Computed values

reaction Cu(acac)2* → Cu(acac)* + acac* on Al-terminated θ-CuAl2(001) precovered with 21.9 Cu per nm², 1.83 nm² cell, acac: acetylacetonate by rev-vdW-DF2 (remark: this method missed its lab check on clean surfaces' barriers; the barrier may be far too high, as the path may not begin at the reactant's lowest pose; the surface itself rearranges; counts from the reactant's rearranged layer; the layer is metastable) => transition-state energy relative to the gas-phase reactant -3.08 eV
initially bare Cu(110), after adsorbing 11.2 H per nm², reaction 1/2 H2(g) → H(surface), 0.72 nm² cell by RPBE//r²SCAN+rVV10 (remark: r2SCAN+rVV10 missed its lab check) => mean energy of reaction for building up this coverage from zero -0.04 eV, mean energy of reaction for raising the coverage from 8.4 per nm² to this value -0.07 eV
gas-phase reaction MoO2(OMe)2 → MoO2(OMe) + OMe by ωB97M(2)//PBE0-D3(BJ) (remark: not checked against measurements) => bond dissociation enthalpy at 298 K 405.1 kJ/mol
TaF₂(ads) on TaSi₂(101̄2) with Si termination by r²SCAN+rVV10//rev-vdW-DF2 (remark: the same calculation in rev-vdW-DF2 missed its lab check) => formation energy (reference species: Ta(s), HF(g), H₂(g)) -2.98 eV
a free-standing (110) film of 4 cation layers cut from rutile (P42/mnm) TiO2, 2×1 cell, with 2 HF taken up on each face per 38 Å² cell by r²SCAN+rVV10 (remark: not checked against measurements) => cation layer 1–2 spacing change vs. bulk (layer 1 at surface, avg. of both sides) 0.5 %, cation layer 2–3 spacing change vs. bulk (layer 1 at surface, avg. of both sides) 0.8 %
a-InGaZnO₄ (cooling rate 3 K/ps), Zn atom (bonded to 4 O; 3.47 Å from the defect) at an O vacancy (charge 0; the missing O was bonded to 1 Ga and 2 Zn; nearest metals Zn at 1.5 Å, Ga at 1.7 Å, Zn at 1.9 Å, Zn at 3.2 Å and Zn at 3.5 Å) by DFT (r2SCAN) (remark: such values missed their lab check; a learned potential made the glass) => ⁶⁷Zn NQCC (C_Q) 26.6 MHz, η_Q 0.48
SiH₂ on bare C54-phase TiSi₂(001), 0.64 intact molecules per nm² by RPBE (remark: not checked against measurements; the thin slab distorts; the surface is metastable, as it has a lower form) => electronic adsorption energy ΔE_ads, exothermic negative -3.02 eV
gas-phase dissociation GaMe(vinyl) → Ga(vinyl) + CH3 by CCSD(T)//ωB97X-D3(BJ) (remark: not checked against measurements) => bond dissociation energy (BDE) at 0 K 1.35 eV